Simulation summary

H interstitial in amorphous In-Al-Zn-O (In:Al:Zn = 3:1:2) (EF − E_CBM = 0, Δμ = 0 with respect to ½H2) was studied in HSE06 (relaxed in HSE06) (remark: a learned potential made the glass; not checked against measurements), where its standard deviation over samples of the formation energy at the most stable site (charge +1) equals 0.14 eV and its standard deviation over samples of the formation energy at the most stable site (charge -1, counting only the hydride at -1) equals 0.09 eV.